{"compound": "trigonal CoCu2In3", "space_group": "P-3m1", "method": "PET-OMat-S (machine-learned potential)", "volume [Å^3/atom]": 16.4}